Calculated properties

Calculations on the reaction [C2H5O]* + Hf(NMe2)4 → NMe2* + [C2H5O]Hf(NMe2)3 (Hf(NMe2)4 = tetrakis(dimethylamido)hafnium) at a full inhibitor layer of ethanol (bound by EtOH + OH* → C2H5O* + H2O; 5.6 per nm²) on Cu2O(100) with 5.6 bridging OH per nm² (a model of copper's native oxide) (1.43 nm² cell) with optB88-vdW//r2SCAN+rVV10 (remark: not checked against measurements) yield an energy of the separated products relative to the separated reactants of 0.47 eV.
Calculations on a freestanding (010) film of orthorhombic TiO2 (brookite, space group Pbca) with a thickness of 4 cation layers (hkl relative to a 9.2 Å × 5.4 Å × 5.1 Å cell, unpassivated) with PBEsol on r2SCAN+rVV10 geometries (remark: not checked against measurements) yield an E_surf (mean of both faces) of 0.94 J m-2 and an abs(E_vac(top face) − E_vac(bottom face)) of 0.00 eV.
Calculations on the (Ge_Si + V_Si) complex in diamond cubic silicon (space group #227) (charge 0, atom: Si with 3 Si at 2.35 to 2.42 Å and 1 Ge at 2.52 Å, 2.5 Å from the defect) with r2SCAN ΔSCF (remark: such values missed their lab check; the ground state's spin is unsure; one k-point can split like atoms by about 0.3 eV; the frozen core may make Si's shifts 10 to 20% too large) yield a Si 2p initial-state CLS vs. defect-free bulk of 0.23 eV.
With LAK + Boltzmann transport with a constant mean free path, we obtain for Mg4Rh7As6 (space group Im-3m) (r2SCAN structure) (remark: the same calculation in r2SCAN missed its lab check) a normal Hall coefficient at 295 K (low field, negative for n-type conduction) of 4.64 ×10⁻¹⁰ m³/C.
Calculations on the reaction of TaBr5 with SiH4 to form Ta(SiH3)Br4 and HBr in the gas phase with CCSD(T)//ωB97X-D3(BJ) (remark: not checked against measurements) yield a ΔH_r(T = 298 K) of 113.0 kJ mol⁻¹.
With r2SCAN+rVV10, we obtain for H-adsorbed NiAl(110) (θ = 26.0 H/nm², initially adsorbate-free surface) (surface area of 0.92 nm² per cell) (remark: a rebuilt layer, which a real surface needn't reach; from a provisional projection) an average Ni-Al back-bond ICOHP before surface modification (bonds that stay intact, surface Ni that receives 1 added H) of -1.26 eV and a mean ICOHP of the intact Ni–Al back bonds after modification, for surface Ni bonded to 1 added H of -1.28 eV.
With r2SCAN+rVV10, we obtain for wurtzite GaN co-doped with Mg (33.3% of cation sites) and Nb (16.7% of cation sites) (zero pressure, one Ga24Mg16Nb8N48 SQS) a unit-cell volume per cation site of 24.48 Å3, a c-to-a ratio of 1.573 and an average internal parameter u of 0.3851.
With r2SCAN+rVV10, we obtain for a capacitor at V = 0 (film: wurtzite Al0.75Sc0.25N (0001), both electrodes: TaC (111) with Ta termination) (monodomain film with 8 cation planes and abrupt contacts, minority cation ordered in zigzag chains, mismatch taken up by straining the rocksalt TaC, contact at the tail end of P) (remark: not checked against measurements) an Al(film)–Ta(electrode) contacts per unit interface area of 25.1 per nm², a minimum distance between Al in the film and Ta in the electrode of 3.21 Å and a mean contact distance d(Al_film–Ta_electrode) of 3.23 Å.
Calculations on P42/nmc-phase HfO2 with 6.25% Sc cation substitution, charge-compensated by vacancies on 1.56% of O sites, plus uncompensated vacancies on another 1.56% of O sites (zero pressure, one Hf30Sc2O62 SQS) with r2SCAN+rVV10 (remark: not checked against measurements; the tetragonal cell is distorted, and is tetragonal only on average) yield a smallest pseudocubic lattice constant of 5.048 Å, a b_pc (a_pc ≤ b_pc ≤ c_pc) of 5.078 Å and a largest pseudocubic lattice parameter of 5.149 Å.
With PBEsol, we obtain for polar orthorhombic (Pca21) ZrO2 with Ce on 6.25% of the cation sites ((001) film at -3% biaxial strain, one quasi-random Zr30Ce2O64 cell, uniform polarization reversal with the polar and spacer layers swapping roles) (remark: the same calculation in r2SCAN+rVV10 missed its lab check; real films switch at far lower fields) an E_c (intrinsic, max. path slope, forward) of 8.9 MV/cm and a backward-switching intrinsic E_c, from the steepest gradient of the energy–polarization path of 8.8 MV/cm.
Calculations on (110) cleavage of molybdenum disilicide (space group #139) (C11b structure, cleaved between layers 2.26 Å apart, both surfaces terminated by Mo and Si) with RPBE on rescaled r2SCAN geometries (remark: not checked against measurements) yield a Griffith work of fracture after relaxation in a 1×1 in-plane cell (both fracture surfaces together) of 4.03 J m-2, an unrelaxed work of separation (both surfaces combined) of 4.18 J m-2 and a critical stress σ_c for rigid cleavage, estimated at the r²SCAN peak-stress opening of 33.0 GPa.
With a mean-field microkinetic model on RPBE//rev-vdW-DF2 (worse than guessing on published processes), we obtain for thermal ALD of Ru on the Ru(0001) surface from cyclopentadienyl ethyl(dicarbonyl)ruthenium and N2H4 (doses: 10 Pa for 2 s then 100 Pa for 10 s, with 5 s purges) (remark: this model missed its lab check; the model has no sink for the precursor's carbon, so any that stays limits growth; no growth of Ru, with solid C favoured; that may be false, as this functional puts deposition too far uphill; not yet steady) a net per-cycle Ru growth at 100 °C of 0.012 atoms/nm² and a net per-cycle Ru growth at 200 °C of 0.00 atoms/nm².
Calculations on a Si dangling bond (backed by two Si and one Ge) with added H near the interface of HfO2/SiO2 on Si0.5Ge0.5(001) strained to Si (0.6 Å deep in Si0.5Ge0.5 from interface 4, the bottom (001) face of Si0.5Ge0.5 in contact with SiO2) with r2SCAN (remark: one site in one model; shallow levels aren't counted; a lower structure may be missing) yield an equilibrium defect charge state across the full band gap of Si0.5Ge0.5 of 0.00 e.
With r2SCAN+rVV10, we obtain for wurtzite AlN with Ca on 16.7% of the cation sites and Ti on 16.7% of the cation sites ((0001) film at 0% biaxial strain, one quasi-random Al32Ca8Ti8N48 cell) a unit-cell volume per cation site of 23.31 Å3, a c-to-a ratio of 1.569, an average internal parameter u of 0.3878 and a half the trace of the in-plane stress tensor (tensile positive) of 0.0 GPa.
Calculations on shear displacement of 1/2[1-10] across the (110) slip plane in beryllium telluride (space group #216) with PBEsol on r2SCAN geometries (remark: not checked against measurements) yield an unstable SFE with out-of-plane relaxation only of 1362 mJ/m².
With r2SCAN on HSE06 geometries, we obtain for the (Ti_Si + V_N) complex in beta-silicon nitride (charge -3, spin 1, on the N site with 3 Si at a mean 1.74 Å, about Cs symmetry, nucleus: Si with 4 N at 1.66 to 1.76 Å, 3.3 Å from the atom with the most spin) (remark: the ground state is unsure; the isotropic part lacks core polarization) a ²⁹Si isotropic hyperfine coupling constant of -13.7 MHz and an anisotropic ²⁹Si hyperfine constant b (A∥ = a + 2b) of -0.87 MHz.
Calculations on a vacancy of B next to interstitial H in h-BN (space group P63/mmc) (at the measured lattice, charge 0, spin 1, about C2v symmetry, nucleus: N with 1 H at 1.02 Å and 2 B at 1.42 Å, 2.76 Å from the atom with the most spin) with PBEsol on HSE06 geometries yield a ¹⁴N Fermi contact hyperfine constant of 5.12 MHz, a ¹⁴N dipolar HFCC A_dip (A∥ = A_iso + 2A_dip) of 2.32 MHz, a C_Q(¹⁴N) of 1.61 MHz and a local spin population from Voronoi analysis of 0.063 electrons.
With PBEsol, we obtain for the Ni adatom on Si-terminated MnP-type NiSi(011) (ideal cut, lowest-energy termination) (remark: not checked against measurements) an E_f^eff at 300 °C (relative to stoichiometric bulk) of 1.09 eV.
With r2SCAN + Boltzmann transport with a constant relaxation time, we obtain for LaNiSi2 (space group Cmcm) (r2SCAN structure, axes c < a < b) (remark: this method missed its lab check on Hall coefficients for a constant mean free path; so anisotropic that a polycrystal's value can lie far from the mean) an ordinary Hall coefficient R_0 at 295 K in a weak field parallel to a (negative for electron-like carriers) of 3.12 ×10⁻¹⁰ m³/C, a low-field ordinary Hall constant at 295 K for a field applied along the b direction (positive if hole-like) of 0.371 ×10⁻¹⁰ m³/C, an ordinary part of the weak-field Hall coefficient at 295 K for H//c (R_H < 0 if electron-like) of 3.16 ×10⁻¹⁰ m³/C and an ordinary Hall coefficient R_0 in the weak-field limit at 295 K, averaged over directions (negative for electron-like carriers) of 2.22 ×10⁻¹⁰ m³/C.
With r2SCAN, we obtain for an O atom (bonded to 2 In, 1 Ga and 1 Zn; 2.96 Å from the defect) at an O vacancy holding one H (charge -1; as H on metal; the missing O was bonded to 1 In, 1 Ga and 1 Zn; nearest metals Ga at 1.8 Å, Zn at 2.1 Å, In at 2.6 Å, Zn at 2.7 Å and Zn at 3.3 Å) in amorphous form of InGaZnO4 (remark: such values missed their lab check; a learned potential made the glass; it may ionize in a larger cell; metals trap two of the electrons, and in HSE06 such forms are almost never as stable as charge +1; includes a lasting rearrangement of the glass) a C_Q (e²qQ/h) of ¹⁷O of 3.24 MHz and an EFG tensor asymmetry of 0.86.
Calculations on tricarbonyl(trimethylenemethane)ruthenium adsorbed on a full inhibitor layer of acetylacetone (enol) (bound by Hacac → C5H7O2* + ½ H2; 2.7 per nm²), less one molecule per cell, on pristine W(110) (A = 1.48 nm² per cell) with optB88-vdW//r2SCAN+rVV10 (remark: not checked against measurements) yield a ΔE_ads for the molecularly adsorbed state (negative = stable) of -4.03 eV.
With LAK on r2SCAN geometries, we obtain for a Zn atom (bonded to 4 O; to 5 O without the defect; 3.37 Å from the defect) at interstitial H (charge +1; as a hydroxyl; nearest metals Zn at 2.2 Å, Zn at 2.3 Å, In at 2.7 Å, In at 2.8 Å and Zn at 2.9 Å) in amorphous InZnO_x (In/Zn = 1/3) (remark: such values missed their lab check; a learned potential made the glass) a zinc-67 quadrupolar coupling C_Q of -28.4 MHz.
With r2SCAN-D4/SMD//B3LYP-D4 with no outer waters, we obtain for the aqueous equilibrium [CeF5]²⁻ + F⁻ ⇌ [CeF6]³⁻ (remark: the same calculation in ωB97M-V/SMD missed its lab check; the method's mean absolute error on like measurements is 8.8 log units; Ce's f orbital was held fixed, which can move it by several kJ/mol) a log10 of the complex formation constant at 25 °C of 7.1.
With rev-vdW-DF2, we obtain for Cu(acac)2 adsorbed on Al-terminated θ-CuAl2(001) precovered with 2.7 CH3CH(CH2)CH3 per nm² (1.83 nm² cell, acac: acetylacetonate) (remark: the surface itself rearranges; it may split as it lands; the search may have missed a lower arrangement of the layer) an adsorbate net charge from Bader charge analysis of -3.50 e, a change in surface work function after adsorption of -0.45 eV and a wavenumber of the stiffest harmonic adsorbate mode of 3083 cm-1.